Within Stillinger-Weber (force field), HgZnSe2 (P3m1) (-2% uniaxial strain along [0001]) is found to have a total energy per atom referenced to zero strain of 2.037 meV per atom and a uniaxial normal stress (compression negative) of -1.289 GPa.

NiZnTi2O6 (R3) (-3% uniaxial strain along [1-100], other dimensions held) was studied in rigid-ion Morse (force field), where its total energy per atom referenced to zero strain equals 10.38 meV per atom and its uniaxial normal stress (compression negative) equals -11.03 GPa.

Within PET-OMAD-S+D3(BJ) (machine-learned potential), orthorhombic Cd1 Te3 Zn2 (C222$_{1}$, No. 20) (biaxial ε$_{∥}$ = +0.75%, (100) plane) is found to have a total energy per atom referenced to zero strain of 0.556 meV per atom and a mean in-plane normal stress in the tension-positive convention of 0.411 GPa.

Within PET-OMat-S (machine-learned potential), an isolated sheet of Br2 Co1 S2 V1 (+0.75% equibiaxial in-plane strain) is found to have a total energy per atom referenced to zero strain of 0.738 meV per atom and an average in-plane stress (tensile positive) of 0.595 N/m.

Within PBEsol, double perovskite Ba$_{2}$YNbO$_{6}$ (biaxial ε$_{∥}$ = +2%, (111) plane) is found to have a total energy per atom referenced to zero strain of 8.644 meV per atom and a mean in-plane normal stress in the tension-positive convention of 4.782 GPa.

Within SevenNet-l3i5 (machine-learned potential), cubic RbZnF$_{3}$ ((111) biaxial strain, ε$_{∥}$ = +1.5%, ε$_{⊥}$ = 0) is found to have a total energy per atom referenced to zero strain of 3.215 meV per atom and a mean in-plane normal stress in the tension-positive convention of 2.264 GPa.

Li2AuSb (F-43m) (+2.4% uniaxial strain along [111]) was studied in MACE-MPA-0 (machine-learned potential), where its total energy per atom referenced to zero strain equals 2.807 meV per atom and its uniaxial normal stress (compression negative) equals 1.986 GPa.

Cu2GaAlSe4 (I-4) (-1% uniaxial strain along [001]) was studied in MACE-MPA-0 (machine-learned potential), where its total energy per atom referenced to zero strain equals 0.298 meV per atom and its uniaxial normal stress (compression negative) equals -0.416 GPa.

AlBAs2 (R3m) (+3% uniaxial strain along [0001]) was studied in PW91, where its total energy per atom referenced to zero strain equals 9.924 meV per atom and its uniaxial normal stress (compression negative) equals 5.667 GPa.

Within MACE-MPA-0 (machine-learned potential), HfCo6Ge3Si3 (P-6m2) (+1.5% uniaxial strain along [11-20]) is found to have a total energy per atom referenced to zero strain of 2.247 meV per atom and a uniaxial normal stress (compression negative) of 3.736 GPa.

Within PET-OMAD-S (machine-learned potential), NiSnAs2 (R3m) (-2% uniaxial strain along [11-20]) is found to have a total energy per atom referenced to zero strain of 1.281 meV per atom and a uniaxial normal stress (compression negative) of -0.929 GPa.

Within SevenNet-0+D3(BJ) (machine-learned potential), orthorhombic Ge1 Hg1 Li2 O4 (C222$_{1}$, No. 20) (+3% uniaxial strain parallel to [010]) is found to have a total energy per atom referenced to zero strain of 2.813 meV per atom and a uniaxial normal stress (compression negative) of 2.410 GPa.